Calculations on AbA-BcB-AbA-stacked 3-layer WS2 (sites labeled bottom to top, uppercase for anions and lowercase for cations) with rev-vdW-DF2 (remark: not checked against measurements) yield a mean electrostatic potential at the atomic positions in layer 2 referenced to that in layer 1 (bottom layer counted first) of -51.6 mV and a mean electrostatic potential at the atomic positions in layer 3 referenced to that in layer 2 (bottom layer counted first) of 51.6 mV. Calculations on a 3-monolayer-thick WSe2 film stacked as AbA BaB AbA (sites labeled bottom to top, uppercase for anions and lowercase for cations) with DFT-LDA (remark: not checked against measurements) yield a mean electrostatic potential at the atomic positions in layer 2 referenced to that in layer 1 (bottom layer counted first) of 13.2 mV and a mean electrostatic potential at the atomic positions in layer 3 referenced to that in layer 2 (bottom layer counted first) of -13.2 mV.